Computed values

According to r²SCAN, BaNd2CuO5 (P4/mbm) (remark: 4f moments left out) has a net moment of 0.1 μB/atom.